Calculated properties

compound & space group & system & theory & remark & result & experimental value \\
\hline
K2TlScBr6 & Fm-3m & at 4 GPa & PBEsol & - & calculated smallest direct gap 2.075 eV & - \\
GaP & R-3m & - & LDA & - & lowest optical phonon at the zone centre (negative if imaginary) 74.09 cm⁻¹ & - \\
Hf3ZrC3O & Pmmm & - & MACE-MPA-0 (machine-learned potential) & - & volume 12.5 Å³/atom & - \\
cubic Y2Pb2O7 & Fd-3m & - & SevenNet-0 (machine-learned potential) & - & volume 14.4 Å³/atom & - \\
TiMoN & P3m1 & - & PBEsol & - & resistivity times mean free path, ρλ (mean over directions) 11.26 10⁻¹⁶ Ω m²; resistivity times mean free path, ρλ (in the basal plane) 11.69 10⁻¹⁶ Ω m²; resistivity times mean free path, ρλ (along c) 10.49 10⁻¹⁶ Ω m²; Poisson's ratio (Hill average) 0.270; longitudinal speed of sound in a polycrystal 7.624 km/s; transverse speed of sound in a polycrystal 4.277 km/s & - \\
tetragonal AgLi3H8N4 & I-4 & +3% (001) biaxial strain & MACE-MPA-0+D3(BJ) (machine-learned potential) & - & volume 9.0 Å³/atom & - \\
orthorhombic GaB2As2P & Amm2 & - & rVV10 & - & volume 20.7 Å³/atom & - \\
trigonal YLuAl2O6 & P-3m1 & +1% (10-10) biaxial strain & MACE-MPA-0 (machine-learned potential) & - & volume 11.8 Å³/atom & - \\
trigonal titania & P3_121 & uniaxial strain ∥ [0001]: +1%, transverse dimensions constant & GFN1-xTB (tight binding) & - & mean electron effective mass 2.07 m_e & unstrained TiO2 (anatase, I41/amd): electron mass = 1 m_e (smallest effective mass, slightly oxygen-deficient) \\
cubic CoCu2 & Fm-3m & - & PBEsol & - & lattice constant a 5.432 Å; density 7.707 g/cm³; mean distance to the nearest neighbour 2.352 Å & - \\
rhombohedral K4ZnP2 & R-3m & - & PBEsol & - & lowest optical phonon at the zone centre (negative if imaginary) 52.44 cm⁻¹ & - \\
AgLi5AlSn & R3m & -1.6% uniaxial strain along [0001] & PBEsol & - & volume 16.4 Å³/atom & - \\
monoclinic TiIr2PtSi4 & Pm & -1% [010] uniaxial strain & optB88-vdW & - & density of states within about 0.2 eV of the Fermi level 0.473 states/eV per atom & - \\
rhombohedral YSc2In2N5 & R3m & - & PBE & - & hole mass (harmonic mean over directions) 0.416 m_e & - \\
orthorhombic RuIr2TaO8 & Cmm2 & - & PET-OMat-S (machine-learned potential) & - & lowest optical phonon at the zone centre (negative if imaginary) 112.7 cm⁻¹ & - \\
trigonal ordered NbW0.5Mo0.5S4 & P3m1 & +3% (0001) biaxial strain & r2SCAN+D3(BJ) & doubtful & density of states within about 0.4 eV of the Fermi level 0.357 states/eV per atom & - \\